Simulation summary

cubic AgTe2 (Pa-3) / r2SCAN / net magnetic moment 0.00 μB per atom
monoclinic BaIn2As2 (P2/m) / HSE06 / calculated least direct gap 0.63 eV
Sc3Mo4 (R-3m) / Meep, on r2SCAN / wire-grid extinction ratio at 365 nm 37.2 dB / wire-grid transmittance at 365 nm 66 %
Li2CN2 (I4/mmm) / r2SCAN / shear modulus 16 GPa / Young's modulus 42 GPa
tetragonal spinel CoMn2O4(001) surface / r2SCAN / surface energy 1.00 J/m²
ZrGe2O6 (P42/mnm) / HSE06 / calculated least direct gap 4.46 eV
monoclinic AgSn2Sb3 (Cc) / r2SCAN / net magnetic moment 0.00 μB per atom
tetragonal Hf4MoIr3(100) surface (I4/mmm) / r2SCAN / work function 4.39 eV
MAX-phase V2GaN / PBEsol / bulk modulus 190 GPa
NaCl-type YSb / the Boltzmann equation for a metal (r2SCAN, scaled by Ziman's formula, with PBEsol's spin-orbit correction) / phonon-limited resistivity at 77 K by Ziman's formula in r2SCAN, with any correction for spin-orbit coupling 4.35 μΩ cm
trigonal Pr2O2Se (P-3m1) / r2SCAN (remark: 4f moments left out) / net magnetic moment 0.00 μB per atom
Na3Ba2Si2 (C2/m) / r2SCAN / volume 36.8 Å³ per atom
orthorhombic Gd3ScO6 (Cmc21) / r2SCAN+rVV10 / shear modulus 63 GPa / Young's modulus 165 GPa
ZnSiBi2 (I-42d), (100) surface / r2SCAN+rVV10 / surface energy 0.62 J/m²
monoclinic CuZnGaSe3 (Cm) / r2SCAN+rVV10 / density 5.52 g/cm³ / energy above competing phases 15 meV/atom / cohesive energy 3.46 eV/atom
cubic Fe5Co3 (Im-3m) / r2SCAN / shear modulus 121 GPa / Young's modulus 304 GPa
tetragonal Li2CaSiO4 (I-42m) / r2SCANh / static dielectric constant 8.9
monoclinic As2Te2S (P21/c), temperature: 300 / r2SCAN+rVV10 / lattice thermal conductivity in its best direction at 300 K by the Boltzmann equation in r2SCAN 3.30 W/(m K) / mean lattice thermal conductivity with one isotope of each element at 300 K by the Boltzmann equation in r2SCAN 2.16 W/(m K) / share of the heat-carrying phonons' scattering that is by four-phonon collisions at 300 K by the Boltzmann equation in r2SCAN 9.2 % / free path beyond which half of the heat is carried at 300 K by the Boltzmann equation in r2SCAN 27.9 nm / lattice thermal conductivity along a at 300 K by the Boltzmann equation in r2SCAN 2.26 W/(m K) / lattice thermal conductivity along b at 300 K by the Boltzmann equation in r2SCAN 0.88 W/(m K)
monoclinic MnNiSi2 (P21) / r2SCAN+DMFT at 600 K with a fixed double counting / resistivity's change with a tenth of the assumed scattering rate 39 % / electrons' thermal conductivity at 600 K by DMFT 4.6 W/(m K)
orthorhombic Dy3GaS6(021) surface (Cmc21) / r2SCAN / surface energy 0.63 J/m²
rhombohedral CoNiSi4 (R-3m) / r2SCAN / formation energy -0.42 eV per atom
orthorhombic Hf3WN6(110) surface (Cmc21) / r2SCAN / surface energy 0.94 J/m²
monoclinic MgIrBr6 (C2) / r2SCAN / bulk modulus 14 GPa
monoclinic Al5P3Se3 (Cm) / HSE06 / volume 22.4 Å³ per atom